compound; space group; method; density of states within about 0.4 eV of the Fermi level [states/eV per atom]
Nb5Ge2Sb; Fmmm; DFT (r2SCAN); 0.535